Calculated properties

Hg4SSeTe8Zn6 (Cm) was studied in r²SCAN, where its ΔH_mix relative to Hg2Zn3SeTe4 (R3m) and Hg2Zn3STe4 (R3m) equals -0.166 meV atom⁻¹.